First-principles data

hydrolysis of Si(OH)2F–OSiH3 (a cluster mimicking SiO2) at the Si–O bond promoted by H3PO4(aq), 3 further explicit waters, etchant at 1 mol/L, associative path; PBE0-D3(BJ)/SMD//B3LYP-D4 (remark: this method missed its lab check); reactant-complex free energy at 25 °C, referenced to the free reactants 9.1 kJ/mol
HF-induced Ga–O bond scission in Ga(OH)2(H2O)-OSi(OH)3 (a cluster representing gallium silicate) in water, 3 further explicit waters, etchant at 1 mol/L, a path on which the metal first binds the new group; ωB97M-V/SMD//B3LYP-D4 (remark: this method missed its lab check; includes the metal's uptake of water; the metal may hold too few waters; forms with a further bridge, which can be much lower, were left out); reactant-complex free energy at 25 °C, referenced to the free reactants -11.9 kJ/mol; G(TS1) − G(separated reactants) for Ga–F formation at 25 °C 14.0 kJ/mol; Gibbs energy change at 25 °C from the separated reactants to the first intermediate (bond uncleaved, metal bearing a new group other than water) -29.1 kJ/mol; ΔG‡(TS2, H transfer) measured from the separated reactants at 25 °C -2.7 kJ/mol; relative Gibbs energy ΔG of INT2 (bond uncleaved, incoming non-water group bound to the metal, 25 °C, separated reactants as zero) -14.0 kJ/mol; ΔG‡ for Ga-O bond cleavage via TS3 measured from the separated reactants at 25 °C 0.8 kJ/mol
the aqueous cleavage of the Si-N bond of Si(OH)3-NHSiH3 (a cluster model of silicon nitride) by HF2⁻, 4 further explicit waters, etchant at 1 mol/L, associative path; LC-ωPBE-D3(BJ)/SMD//B3LYP-D4 (remark: this method missed its lab check); reactant-complex free energy at 25 °C, referenced to the free reactants 19.4 kJ/mol; activation free energy ΔG‡ from the isolated reactants to TS1 at 25 °C (H transfer with formation of the Si-F bond) 50.6 kJ/mol; G(first intermediate, adduct) − G(separated reactants) at 25 °C 34.5 kJ/mol; ΔG‡(TS2, H transfer) measured from the separated reactants at 25 °C 49.3 kJ/mol; Gibbs free energy of the second intermediate (adduct) relative to the separated reactants at 25 °C 3.3 kJ/mol; ΔG‡ for Si-N bond cleavage via TS3 measured from the separated reactants at 25 °C 7.7 kJ/mol
HCl-induced Sc–O bond scission in Sc(OH)2(H2O)-OSi(OH)3 (a cluster representing scandium silicate) in water, 3 further explicit waters, etchant at 1 mol/L, its parts already together, a path on which the metal first binds the new group; ωB97M-V/SMD//B3LYP-D4 (remark: this method missed its lab check; includes the metal's uptake of water; the metal may hold too few waters; forms with a further bridge, which can be much lower, were left out); reactant-complex free energy at 25 °C, referenced to the free reactants -104.6 kJ/mol; G(TS1) − G(separated reactants) for Sc–Cl formation at 25 °C -74.1 kJ/mol; Gibbs energy change at 25 °C from the separated reactants to the first intermediate (bond uncleaved, metal bearing a new group other than water) -97.0 kJ/mol; relative Gibbs energy of TS2 (2 H transfers, 25 °C, separated reactants = 0) -57.4 kJ/mol; relative Gibbs energy ΔG of INT2 (bond uncleaved, incoming non-water group bound to the metal, 25 °C, separated reactants as zero) -72.5 kJ/mol; ΔG‡ for Sc-O bond cleavage via TS3 measured from the separated reactants at 25 °C -44.9 kJ/mol
water-induced Si–O bond scission of Si(OH)3-OH in aqueous medium, 1 further explicit water, in pure water, associative path; ωB97M-V/SMD//B3LYP-D4 (remark: this method missed its lab check); reactant-complex free energy at 25 °C, referenced to the free reactants 12.4 kJ/mol; G(TS1) − G(separated reactants) for Si–O formation at 25 °C 64.3 kJ/mol; Gibbs free energy of the intermediate (adduct) relative to the separated reactants at 25 °C 60.4 kJ/mol; ΔG(separated reactants → TS2) for Si–O bond cleavage with 2 transfers of H at 25 °C 106.5 kJ/mol; Gibbs energy ΔG of the post-reactive complex relative to the reactants at infinite separation (25 °C) 12.7 kJ/mol
hydrolysis of the Ge–O bond in the GeO2 cluster model Ge(OH)3-OGe(OH)3 by H2O in aqueous solution, no further explicit waters, etchant at 1 mol/L, direct path with no adduct; ωB97M-V/SMD//B3LYP-D4 (remark: this method missed its lab check); reactant-complex free energy at 25 °C, referenced to the free reactants 6.8 kJ/mol; Gibbs energy of the transition state relative to the separated reactants (Ge-O forming, Ge-O breaking and H transfer, 25 °C) 104.6 kJ/mol; Gibbs energy ΔG of the post-reactive complex relative to the reactants at infinite separation (25 °C) 14.9 kJ/mol
Si–Si bond cleavage by water in the Si cluster model SiH(SiH3)2-SiH3 in the aqueous phase, no further explicit waters, etchant at 1 mol/L, direct path with no adduct; LC-ωPBE-D3(BJ)/SMD//B3LYP-D4 (remark: this method missed its lab check); reactant-complex free energy at 25 °C, referenced to the free reactants 8.7 kJ/mol; G_rel(TS) referenced to separated reactants, Si-O bond making, Si-Si bond breaking plus H transfer, 25 °C 196.9 kJ/mol; Gibbs energy ΔG of the post-reactive complex relative to the reactants at infinite separation (25 °C) -22.9 kJ/mol
attack by H2F3⁻(aq) on the SiON model cluster Si(OSiH3)(NH2)2-NHSiH3 with rupture of the Si–N bond, 3 further explicit waters, etchant at 1 mol/L, associative path; ωB97M-V/C-PCM//B3LYP-D4 (remark: this method missed its lab check); reactant-complex free energy at 25 °C, referenced to the free reactants 30.2 kJ/mol; G(TS1) − G(separated reactants) for Si–F formation at 25 °C 45.3 kJ/mol; G(first intermediate, adduct) − G(separated reactants) at 25 °C -17.2 kJ/mol; ΔG‡(TS2, H transfer) measured from the separated reactants at 25 °C 2.8 kJ/mol; Gibbs free energy of the second intermediate (adduct) relative to the separated reactants at 25 °C -25.8 kJ/mol; Gibbs free energy of TS3 (Si-F bond formation) relative to the separated reactants at 25 °C 12.9 kJ/mol
Sn–O bond cleavage by F⁻ in the tin silicate cluster model Sn(OH)3-OSi(OH)3 in aqueous solution, 3 further explicit waters, etchant at 1 mol/L, a path on which the metal first binds the new group; r²SCAN-D4/SMD//B3LYP-D4 (remark: this method missed its lab check; includes the metal's uptake of water; the metal may hold too few waters; forms with a further bridge, which can be much lower, were left out); reactant-complex free energy at 25 °C, referenced to the free reactants -68.7 kJ/mol
SiF3-OAl(OH)3⁻ Si-O bond cleaved by H3PO4 in water (cluster model of Al silicate), 3 further explicit waters, etchant at 1 mol/L, associative path; ωB97M-V/SMD//B3LYP-D4 (remark: this method missed its lab check; includes the metal's uptake of water; the metal may hold too few waters; forms with a further bridge, which can be much lower, were left out); reactant-complex free energy at 25 °C, referenced to the free reactants -10.4 kJ/mol; G(TS1) − G(separated reactants) for Si–O formation at 25 °C 9.6 kJ/mol; G(first intermediate, adduct) − G(separated reactants) at 25 °C -8.6 kJ/mol; Gibbs free energy of the second intermediate (adduct) relative to the separated reactants at 25 °C 12.0 kJ/mol; Gibbs free energy of TS3 (Si-O bond formation) relative to the separated reactants at 25 °C 19.2 kJ/mol; Gibbs energy ΔG at 25 °C of the third intermediate (an adduct) referenced to infinitely separated reactants -8.2 kJ/mol
acid-promoted aqueous hydrolysis of the B–N linkage in B(NH2)2–NHB(NH2)2 by H3O⁺, a cluster model for boron nitride, 3 further explicit waters, etchant at 1 mol/L, associative path; ωB97M-V/SMD//B3LYP-D4 (remark: this method missed its lab check); reactant-complex free energy at 25 °C, referenced to the free reactants -6.1 kJ/mol; G(TS1) − G(separated reactants) for B–O formation at 25 °C 22.3 kJ/mol; G(first intermediate, adduct) − G(separated reactants) at 25 °C 11.2 kJ/mol; ΔG‡(TS2, H transfer) measured from the separated reactants at 25 °C 15.3 kJ/mol; Gibbs free energy of the second intermediate (adduct) relative to the separated reactants at 25 °C -22.9 kJ/mol; Gibbs free energy of TS3 (H transfer) relative to the separated reactants at 25 °C -17.4 kJ/mol
aqueous-phase H2O2 oxidation of the Si(SiH3)(OH)2-SiH3 cluster model of Si at its Si-Si bond, 4 further explicit waters, etchant at 1 mol/L, multistep oxidation; r²SCAN-D4/SMD//B3LYP-D4 (remark: this method missed its lab check); reactant-complex free energy at 25 °C, referenced to the free reactants 10.5 kJ/mol; Gibbs free energy of the intermediate (adduct) relative to the separated reactants at 25 °C 58.9 kJ/mol; relative Gibbs energy of TS2 at 25 °C (forming Si-O, breaking Si-Si and O-O, transferring H, separated reactants = 0) 43.0 kJ/mol; Gibbs energy ΔG of the post-reactive complex relative to the reactants at infinite separation (25 °C) -528.2 kJ/mol
In–N bond cleavage in InF2(H2O)-NHIn(OH)2(H2O) (a cluster model of InN) by HCl in aqueous solution, 3 further explicit waters, etchant at 1 mol/L, its parts already together, a path on which the metal first binds the new group; PBE0-D3(BJ)/SMD//B3LYP-D4 (remark: this method missed its lab check; includes the metal's uptake of water; the metal may hold too few waters; forms with a further bridge, which can be much lower, were left out); reactant-complex free energy at 25 °C, referenced to the free reactants -82.9 kJ/mol; G(TS1) − G(separated reactants) for In–Cl formation at 25 °C -54.9 kJ/mol; Gibbs free energy of the intermediate (bond intact, new non-water ligand on the metal) relative to the separated reactants at 25 °C -105.7 kJ/mol; free energy of the second transition state (In–N bond breaking and hydrogen transfer) with respect to the isolated reactants at 25 °C -36.6 kJ/mol; Gibbs energy ΔG of the post-reactive complex relative to the reactants at infinite separation (25 °C) -105.1 kJ/mol
the aqueous cleavage of the Si-Si bond of SiHF2-SiH3 (a cluster model of silicon) by HF2⁻ with NH4⁺, 3 further explicit waters, etchant at 1 mol/L, its parts already together, associative path; DLPNO-CCSD(T)/CBS//B3LYP-D4 plus ωB97M-V/SMD solvation (remark: this method missed its lab check); reactant-complex free energy at 25 °C, referenced to the free reactants 28.2 kJ/mol; G(TS1) − G(separated reactants) for Si–F formation at 25 °C 27.5 kJ/mol; G(first intermediate, adduct) − G(separated reactants) at 25 °C 4.8 kJ/mol; Gibbs free energy of TS2 (Si–F bond formation with H transfer) relative to the separated reactants at 25 °C 50.7 kJ/mol; Gibbs free energy of the second intermediate (adduct) relative to the separated reactants at 25 °C 42.9 kJ/mol; ΔG of the third saddle point relative to separated reactants, breaking of the Si-Si bond, 25 °C 75.0 kJ/mol
cleavage by H3PO4 of the Si–N bond of Si(SiH3)2(NH2)–NHSiH3, a silicon-rich silicon nitride cluster, in aqueous medium, 3 further explicit waters, etchant at 1 mol/L, associative path; r²SCAN-D4/SMD//B3LYP-D4 (remark: this method missed its lab check); reactant-complex free energy at 25 °C, referenced to the free reactants -5.9 kJ/mol; G(first intermediate, adduct) − G(separated reactants) at 25 °C -17.8 kJ/mol; ΔG‡(TS2, H transfer) measured from the separated reactants at 25 °C -10.0 kJ/mol; Gibbs free energy of the second intermediate (adduct) relative to the separated reactants at 25 °C -28.6 kJ/mol; Gibbs energy ΔG of the post-reactive complex relative to the reactants at infinite separation (25 °C) -26.6 kJ/mol
cleavage of the Si–O bond in Si(OH)3-OH by OH⁻ in aqueous solution, 4 further explicit waters, etchant at 1 mol/L, associative path; PBE0-D3(BJ)/SMD//B3LYP-D4 (remark: this method missed its lab check); reactant-complex free energy at 25 °C, referenced to the free reactants -11.9 kJ/mol; G(TS1) − G(separated reactants) for Si–O formation at 25 °C 42.2 kJ/mol; Gibbs free energy of the intermediate (adduct) relative to the separated reactants at 25 °C 16.2 kJ/mol; ΔG_TS2 relative to the free reactants (Si-O breaking, T = 25 °C) 40.1 kJ/mol; Gibbs energy ΔG of the post-reactive complex relative to the reactants at infinite separation (25 °C) -12.4 kJ/mol
H2PO4⁻ attack on a TaO(OH)2-OTaO(OH)2 cluster representing Ta2O5 with Ta–O bond rupture in aqueous medium, 3 further explicit waters, etchant at 1 mol/L, a path on which the metal first binds the new group; LC-ωPBE-D3(BJ)/SMD//B3LYP-D4 (remark: this method missed its lab check; includes the metal's uptake of water; the metal may hold too few waters; forms with a further bridge, which can be much lower, were left out); reactant-complex free energy at 25 °C, referenced to the free reactants -88.1 kJ/mol; G(TS1) − G(separated reactants) for Ta–O formation at 25 °C -70.6 kJ/mol; Gibbs energy change at 25 °C from the separated reactants to the first intermediate (bond uncleaved, metal bearing a new group other than water) -124.3 kJ/mol; ΔG‡(TS2, H transfer) measured from the separated reactants at 25 °C -102.8 kJ/mol; relative Gibbs energy ΔG of INT2 (bond uncleaved, incoming non-water group bound to the metal, 25 °C, separated reactants as zero) -107.0 kJ/mol; ΔG‡ for Ta-O bond cleavage via TS3 measured from the separated reactants at 25 °C -71.7 kJ/mol
HF2⁻ attack on a Ti(OH)F2-OTi(OH)3 cluster representing TiO2 with Ti–O bond rupture in aqueous medium, 3 further explicit waters, etchant at 1 mol/L, a path on which the metal first binds the new group; LC-ωPBE-D3(BJ)/SMD//B3LYP-D4 (remark: this method missed its lab check; includes the metal's uptake of water; the metal may hold too few waters; forms with a further bridge, which can be much lower, were left out); reactant-complex free energy at 25 °C, referenced to the free reactants -19.6 kJ/mol; activation free energy ΔG‡ from the isolated reactants to TS1 at 25 °C (H transfer with formation of the Ti-F bond) 3.1 kJ/mol; Gibbs energy change at 25 °C from the separated reactants to the first intermediate (bond uncleaved, metal bearing a new group other than water) -49.4 kJ/mol; free energy of the second transition state (formation of the Ti–F bond) relative to the isolated reactants at 25 °C -18.4 kJ/mol; relative Gibbs energy ΔG of INT2 (bond uncleaved, incoming non-water group bound to the metal, 25 °C, separated reactants as zero) -74.2 kJ/mol; ΔG(TS3, 2 H transfers) vs. separated reactants at 25 °C -18.7 kJ/mol
Sc–O bond cleavage in Sc(OH)2(H2O)-OSc(OH)2(H2O) (a cluster model of Sc2O3) by HCl in aqueous solution, 3 further explicit waters, etchant at 1 mol/L, its parts already together, a path on which the metal first binds the new group; PBE0-D3(BJ)/SMD//B3LYP-D4 (remark: this method missed its lab check; includes the metal's uptake of water; the metal may hold too few waters; forms with a further bridge, which can be much lower, were left out); reactant-complex free energy at 25 °C, referenced to the free reactants -104.7 kJ/mol; ΔG_TS2 relative to the free reactants (Sc-O breaking, T = 25 °C) -69.0 kJ/mol
aqueous cleavage of the Si-N bond of Si(OPO(OH)2)(OH)2-NHSiH3 (a cluster model of nitride in phosphoric acid) by H2F3⁻, 3 further explicit waters, etchant at 1 mol/L, associative path; r²SCAN-D4/SMD//B3LYP-D4 (remark: this method missed its lab check); reactant-complex free energy at 25 °C, referenced to the free reactants -34.2 kJ/mol; activation free energy ΔG‡ from the isolated reactants to TS1 at 25 °C (H transfer with formation of the Si-F bond) -11.6 kJ/mol; Gibbs free energy of the intermediate (adduct) relative to the separated reactants at 25 °C -59.9 kJ/mol; ΔG_TS2 relative to the free reactants (Si-N breaking, T = 25 °C) -58.3 kJ/mol; Gibbs energy ΔG of the post-reactive complex relative to the reactants at infinite separation (25 °C) -104.0 kJ/mol
F⁻-induced Si–Si bond scission in the silicon model cluster Si(SiH3)(OH)2–SiH3 in water, 4 further explicit waters, etchant at 1 mol/L, associative path; ωB97M-V/SMD//B3LYP-D4 (remark: this method missed its lab check); reactant-complex free energy at 25 °C, referenced to the free reactants 9.5 kJ/mol; G(TS1) − G(separated reactants) for Si–F formation at 25 °C 38.5 kJ/mol; G(first intermediate, adduct) − G(separated reactants) at 25 °C 21.0 kJ/mol; Gibbs free energy of TS2 (Si–Si bond cleavage) relative to the separated reactants at 25 °C 35.0 kJ/mol; free energy of intermediate 2, with the bond cleaved and a new group on the centre, relative to the isolated reactants at 25 °C 18.5 kJ/mol; Gibbs energy ΔG of the post-reactive complex relative to the reactants at infinite separation (25 °C) -89.2 kJ/mol
wet chemical oxidation of the Si-Si bond in silicon (cluster model SiF3-SiH2SiH3) by aqueous HO2⁻, 3 further explicit waters, etchant at 1 mol/L, multistep oxidation; LC-ωPBE-D3(BJ)/SMD//B3LYP-D4 (remark: this method missed its lab check); reactant-complex free energy at 25 °C, referenced to the free reactants 18.5 kJ/mol; G(first intermediate, adduct) − G(separated reactants) at 25 °C -65.9 kJ/mol; Gibbs energy at 25 °C of the 2nd TS (Si–O bond formation, 3 hydrogen transfers) minus that of the separated reactants -0.4 kJ/mol; Gibbs free energy of the second intermediate (adduct) relative to the separated reactants at 25 °C -30.9 kJ/mol; ΔG‡ for Si-O bond cleavage via TS3 measured from the separated reactants at 25 °C -29.0 kJ/mol; Gibbs energy ΔG at 25 °C of the third intermediate (an adduct) referenced to infinitely separated reactants -57.3 kJ/mol
Ge-H bond breaking of GeH2(GeH3)-H, modeling germanium, by water with the help of NH3 in aqueous medium, 3 further explicit waters, etchant at 1 mol/L, direct path with no adduct; LC-ωPBE-D3(BJ)/SMD//B3LYP-D4 (remark: this method missed its lab check); reactant-complex free energy at 25 °C, referenced to the free reactants 27.1 kJ/mol; Gibbs energy of the activated complex minus that of the isolated reactants at 25 °C (Ge–O formation and Ge–H rupture with transfer of hydrogen) 147.4 kJ/mol; Gibbs energy ΔG of the post-reactive complex relative to the reactants at infinite separation (25 °C) 32.3 kJ/mol
Si–H bond cleavage in SiH3-H by NH2O⁻ in aqueous solution, 3 further explicit waters, etchant at 1 mol/L, associative path; LC-ωPBE-D3(BJ)/SMD//B3LYP-D4 (remark: this method missed its lab check); reactant-complex free energy at 25 °C, referenced to the free reactants 25.7 kJ/mol; activation free energy ΔG‡ from the isolated reactants to TS1 at 25 °C (H transfer with formation of the Si-O bond) 41.9 kJ/mol; Gibbs free energy of the intermediate (adduct) relative to the separated reactants at 25 °C 10.6 kJ/mol; free energy of the second transition state (Si–H bond breaking and hydrogen transfer) with respect to the isolated reactants at 25 °C 71.7 kJ/mol; Gibbs energy ΔG of the post-reactive complex relative to the reactants at infinite separation (25 °C) -58.5 kJ/mol